Simulation summary

Measurements on CsI (Pm-3m) find a formation enthalpy of -336.7 kJ/mol (B2, 298 K). Within PBEsol, CsCl-type CsI (Pm-3m) is found to have a heat of formation of -1.54 eV atom⁻¹.

defect chalcopyrite CdGa2S4 (I-4) was studied in PBEsol, where its heat of formation equals -0.70 eV atom⁻¹.